First-principles data

Crystal; Space group; System; Method; Result
stannite Cu2CdSiTe4; I-42m; Hg substituting for Cu, 1 in 8; r²SCAN; "calculated largest E_g near the Fermi energy 0.553 eV; calculated HOMO-LUMO gap 0.000 eV"
ordered PtSe₀.₅S₀.₅; P4/mmm, tetragonal; -; BEEF-vdW; "v_t (polycrystal) 1.632 km/s; Debye temperature (elastic) 210.3 K"
In₃Ir₂Ti₃; P6̄2m, hexagonal; (101̄0)-oriented surface, 6.3 Å thick; HSE; DOS within ~0.2 eV of E_F 0.453 states/eV per atom
Zr₂N₂O; I4/mmm, tetragonal; neutral Zr interstitial (Zrᵢ), supercell of 25 atoms; HISS; "calculated largest E_g near the Fermi energy 2.142 eV; calculated HOMO-LUMO gap 0.000 eV; net magnetic moment of the simulation cell (spin only) 2 μ_B; largest atomic spin magnetic moment 0.568 μ_B"